cubic rocksalt (B1) ZnO with 16.7% cobalt substitution on the cation sublattice, zero external stress, random alloy modelled by one Zn40Co8O48 SQS
functional: r²SCAN
remark: not checked against measurements
unit-cell edge length a: 4.264 Å

Ruddlesden-Popper Sr4Ti3O10 supercell (2 f.u.) in which Ba replaces 2 of the Sr atoms, lowest arrangement found, stress-free, space group Cm, the ideal Ruddlesden-Popper cell's axes a ≤ b
functional: GGA-PBEsol
remark: not checked against measurements
unit-cell edge length a: 3.916 Å
b: 3.916 Å
c-axis length: 28.147 Å
unit-cell volume per formula unit (V/Z): 215.87 Å³
average cation–anion–cation bond angle between linked octahedra: 178.0 °